First-principles data

[LDA] zinc-blende Si0.5Ge0.5 (F-43m), (110)-oriented surface, 6.0 Å film, hydrogen-capped: ionization potential (IP) = 4.52 eV
[PW91] niningerite (MgS), (001)-oriented surface, 15.7 Å film: ionization potential (IP) = 5.56 eV